1. AuPt₂Y₃Zn₃, film with its surfaces parallel to the (101̄0) planes, ~13 Å thick, outermost Y replaced by La: v2-sregTM electronic density of states near the Fermi level (within about 0.2 eV) 0.739 states/eV per atom
2. orthorhombic Ge₂IrPd (#31), (100) face, film thickness 3.6 Å: HISS+SOC electronic density of states near the Fermi level (within about 0.2 eV) 0.402 states/eV per atom
3. tetragonal O₄VW (#109), (110) face, film thickness 9.4 Å: r²SCAN+D3(BJ) electronic density of states near the Fermi level (within about 0.2 eV) 0.279 states/eV per atom
4. brucite-type CoH₂O₂, 2D form, 1L: r²SCAN+rVV10 electronic density of states near the Fermi level (within about 0.2 eV) 0.981 states/eV per atom, spin polarisation of the electronic states near the Fermi level -100 %, largest local spin magnetic moment μ_spin 2.708 Bohr magnetons
5. tetragonal AuMoTi₂ (#123), (110) face, film thickness 6.8 Å: mBEEF electronic density of states near the Fermi level (within about 0.2 eV) 0.856 states/eV per atom
6. orthorhombic FeGeNb (#62), (001) face, film thickness 10.5 Å: DFT-PBEsol (remark: doubtful) electronic density of states near the Fermi level (within about 0.2 eV) 0.885 states/eV per atom, spin polarisation of the electronic states near the Fermi level -5.75 %, largest local spin magnetic moment μ_spin 2.227 Bohr magnetons
7. cubic AlMgNiPt (#216), (110) face, film thickness 17.0 Å: DFT-PBEsol electronic density of states near the Fermi level (within about 0.2 eV) 0.511 states/eV per atom
8. monoclinic Hf₂Te₃ (#11), (010) face, film thickness 9.7 Å: DFT (r2SCAN) electronic density of states near the Fermi level (within about 0.2 eV) 0.382 states/eV per atom
9. La2Y4Sn3O2 (I4/mmm), (101) surface, 4.6 Å film: r²SCAN+rVV10 electronic density of states near the Fermi level (within about 0.2 eV) 0.791 states/eV per atom
10. rhombohedral AsBa₂GePt₆ (#166), (112̄0) face, film thickness 10.0 Å: r²SCAN+SOC electronic density of states near the Fermi level (within about 0.2 eV) 0.406 states/eV per atom
11. Ga₃Nb₅, film with its surfaces parallel to the (101) planes, ~11 Å thick, outermost Nb replaced by Ta: HISS electronic density of states near the Fermi level (within about 0.2 eV) 0.586 states/eV per atom
12. tetragonal Ba₂MnO₄ (#139), (100) face, film thickness 9.8 Å: DFT (r2SCAN) (remark: not the ground state) electronic density of states near the Fermi level (within about 0.2 eV) 0.176 states/eV per atom, spin polarisation of the electronic states near the Fermi level 5.32 %, largest local spin magnetic moment μ_spin 2.811 Bohr magnetons
13. rhombohedral AlPd₂Sc₄ (#166), (0001) face, film thickness 22.0 Å: DFT (r2SCAN) electronic density of states near the Fermi level (within about 0.2 eV) 0.642 states/eV per atom
14. tetragonal BiMg₂Pd (#123): r²SCAN-L electronic density of states near the Fermi level (within about 0.2 eV) 0.393 states/eV per atom
15. monoclinic Ca₂In₃Pd₂ (#12), (001) face, film thickness 13.6 Å: hybrid DFT (HSE06) electronic density of states near the Fermi level (within about 0.2 eV) 0.517 states/eV per atom
16. orthorhombic ordered W₀.₅Mo₀.₅Ge₂ (#65), (010) face, film thickness 4.1 Å: DFT (r2SCAN) electronic density of states near the Fermi level (within about 0.2 eV) 1.080 states/eV per atom